DFT results

ZrGeTe4 (space group Cmc21), (110)-oriented surface, 11.5 Å film by DFT (PBE) => mean nearest-neighbor separation 2.747 angstrom, distance between the top and bottom atomic planes of the slab 11.44 angstrom, minimum distance between any two atoms 2.582 angstrom
rhombohedral BFO (space group R3c) by optB88-vdW => maximum site-projected spin moment 3.614 μ_B; vs measured: ordered moment = 3.7 μB (perovskite, for Fe, neutron diffraction)